With DFT-r2SCAN, we obtain for the (010) surface of BaAs3 [P21/c] (3.9 Å film) a specific surface energy of 0.5 J/m².

Calculations on a (0001) slab of V4Mo [R-3m] (17.4 Å thick film) with DFT-HSE06 (remark: doubtful: it includes the strain energy of another functional's geometry) yield a specific surface energy of 3.2 J/m².

With MACE-MPA-0 (machine-learned potential), we obtain for the (10-11) surface of Ta5Nb2Co6 [R-3m] (4.2 Å film) a specific surface energy of 2.8 J/m².

With DFT-PBEsol, we obtain for the (11-20) surface of SrAuAs [P-6m2] (6.6 Å film) a specific surface energy of 0.9 J/m².

With DFT-PBEsol, we obtain for a (010) slab of PdCrO4 [Cmmm] (9.5 Å thick film) a specific surface energy of 0.8 J/m².

With DFT-r2SCAN, we obtain for a (010) slab of Ag2Cr2SnS6 [C2/m] (10.7 Å thick film) a specific surface energy of 0.6 J/m².

With WC, we obtain for a (100) slab of Ce2Pd2Pb [P4/mbm] (3.9 Å thick film) (remark: doubtful: it includes the strain energy of another functional's geometry) a specific surface energy of 1.4 J/m².

With DFT-r2SCAN, we obtain for a (11-20) slab of Co2AgCu [R3m] (6.5 Å thick film) a specific surface energy of 1.5 J/m².